First-principles data

Zr4SiC2 in P21/m, neutral Zr vacancy (4-fold site), 28-atom cell, from the pure elements by r2SCAN -> formation energy 5.99 eV
ordered SnS1.5Se0.5 in P3m1, neutral Va_Se center, 24-atom host supercell, chemical potentials taken from the elemental phases by r²SCAN+D3(BJ) -> formation energy 1.69 eV
PbZnTe2, neutral Va_Te center (next to 3 Pb) in a sheet, 36-atom host supercell, chemical potentials taken from the elemental phases by r2SCAN -> formation energy 1.91 eV
MgLa2CBi in P4/mmm, neutral C_Bi center, 40-atom host supercell, chemical potentials taken from the elemental phases by HSE06 (remark: doubtful: it includes the strain energy of another functional's geometry) -> formation energy 5.31 eV